First-principles data

## Cs2NaAlBr6 (P-3m1)
r2SCAN+rVV10 results
electron effective mass: 0.53 m_e